{"compound": "short-circuited Mo(110)/wurtzite Al0.67Sc0.33N(0001)/Mo(110) capacitor", "system": "8 cation planes thick, ordered alloy with zigzag chains of the rarer cation, bcc Mo strained to fit the film, abrupt single-domain model, with 1 N removed and 1 O added for each outermost cation at its top interface, polarized toward the top interface", "method": "LDA on r2SCAN+rVV10 geometries", "remark": "not checked against measurements", "top-interface n-type SBH change from its stoichiometric value [eV]": -0.50}
{"compound": "unsupported 5-cation-layer HfO2 (101) slab cleaved from the tetragonal P42/nmc phase", "system": "orientation given for a 3.6 × 3.6 × 5.2 Å bulk cell, excess oxygen bound as peroxide, 4 O per 45 Å² cell on each surface", "method": "r2SCAN+rVV10", "remark": "not checked against measurements; it may have no barrier to the lower form; only metastable", "surface mean bond length of peroxide O coordinated to 3 cations [angstrom]": 2.27, "mean Bader charge of peroxide O bound to 3 cations at the surface [e]": -0.71}
{"compound": "F-adsorbed GaN(10-10) (θ = 8.1 F/nm², initially adsorbate-free surface)", "system": "reaction F(g) → F(surface), 0.99 nm² slab cell", "method": "rev-vdW-DF2//r2SCAN+rVV10", "remark": "not checked against measurements; a rebuilt layer, which a real surface needn't reach", "ΔEr averaged over coverage from 0 to this value [eV]": -4.54}
{"compound": "InGaZnO4 (amorphous, surface OH: 6.9 nm⁻²)", "system": "band of the bend of OH bonded to two Zn (one mode per cell) at the reacting site before the step O-H* + SiH3(NiPr2) → O-SiH3* + HNiPr2, 1.2 nm² per periodic cell", "method": "rev-vdW-DF2", "remark": "not checked against measurements; one small patch, and a learned potential made the glass", "infrared intensity per cell for polarization perpendicular to the surface [km/mol]": 0.5}